Simulation summary

rhombohedral ZrCr3N4 (R-3m, no. 166) by DFT (PBE) (remark: doubtful) → DOS near EF (about ±0.2 eV) 0.457 states/eV per atom, spin polarisation of the electronic states near the Fermi level 35.81 %, max. atomic spin moment ms 2.679 μ_B
In2Ga2SSe3 (P3m1) by DFT (PBEsol) → hole conductivity effective mass (directional harmonic mean) 0.146 m_e